tetragonal ZrHfGa6 [P4/mmm, no. 123] | HSE06 hybrid DFT | mean atomic volume: 17.1 Å³/atom
orthorhombic PtAgC4N4 [Cmcm, no. 63] | r²SCAN+D3(BJ) | enthalpy of formation: 0.46 eV/atom
SrCaSn2N4 [P4mm] | GGA-PBEsol (remark: doubtful: the cell is unstable against strain in DFT) | elastic stiffness coefficient c11: 102.0 GPa | elastic stiffness coefficient c12: 172.9 GPa | elastic stiffness coefficient c13: 56.82 GPa | elastic stiffness coefficient c33: 202.2 GPa | elastic stiffness coefficient c44: -398.0 GPa
cubic LiMgRhH6 [F-43m, no. 216] | MACE-MPA-0 (machine-learned potential) | vL (polycrystal): 5.772 km/s | isotropic aggregate VS: 3.503 km/s | θD from elastic constants: 578.8 K
monoclinic Zn4Al [C2/m, no. 12] | GGA-PBEsol | bulk resistivity at room temperature: 5.6 uOhm cm
trigonal Na3ClBr2 [P-3m1, no. 164] | DFT-LDA | enthalpy of formation: -1.98 eV/atom
Pb4SiGe5 [Cm], on the lattice of Sn4SiGe5 | r2SCAN meta-GGA | theoretical Eg: 0.00 eV
CoPd2In2 [P3m1] | GGA-PBEsol | lowest q = 0 optical phonon frequency ν_opt (minus sign if imaginary): 95.87 cm⁻¹
ZrTiNbN3 [P312] | r2SCAN meta-GGA | enthalpy of formation: -1.41 eV/atom
SnGe4Pb [Imm2], at 3 GPa | r2SCAN meta-GGA | lowest q = 0 optical phonon frequency ν_opt (minus sign if imaginary): 15.09 cm⁻¹
PdCuAsS [P4/nmm] | HSE06 hybrid DFT | mean atomic volume: 21.1 Å³/atom
monoclinic SrCaHg4 [Cm, no. 8] | r²SCAN-L (remark: doubtful: the reference from which the result counts may be unsound) | alloy formation enthalpy from the Imma parent compounds CaHg2 and SrHg2: 8.614 meV atom⁻¹
orthorhombic Sr4SeS3 [Cmmm, no. 65] | PET-OMat-S (machine-learned potential) | Voigt–Reuss–Hill shear modulus: 30.45 GPa | Young's modulus (Voigt–Reuss–Hill average): 74.29 GPa | highest Gamma-point phonon wavenumber of the calculated cell: 224.7 cm⁻¹ | νH: 0.220 | vL (polycrystal): 4.724 km/s | isotropic aggregate VS: 2.831 km/s
trigonal Ag2CrO2 [P-3m1, no. 164] | MACE-MPA-0 (machine-learned potential) | mean atomic volume: 13.9 Å³/atom
cubic FrCsBaSrF6 [F-43m, no. 216] | GGA-PBEsol | me*: 0.43 m_0
monoclinic CuSn2GaO4 [C2/m, no. 12], uniaxial strain ∥ [001]: +2% | GGA-PBEsol | E_strain: 2.887 meV atom⁻¹ | uniaxial stress (+ tensile, − compressive): 3.317 GPa